DFT results

compound & space group & case & theory & remark & DOS within ~0.2 eV of E$_F$ [states/eV per atom] \\
\hline
monoclinic Ni$_3$Cu$_7$(100) slab & C2/m & 12.4 Å thick layer & r²SCAN & - & 0.633 \\
orthorhombic Pd$_3$Sb$_2$(010) slab & Ibam & 5.4 Å thick layer & HSEsol & doubtful & 0.553 \\
tetragonal HfPdCu(110) slab & P4/mmm & 4.7 Å thick layer & vdW-DF-C09 & - & 0.626 \\
rhombohedral Ni$_6$Zn$_8$Ga(0001) slab & R$\bar{3}$ & 9.7 Å thick layer & r²SCAN+rVV10 & - & 0.593 \\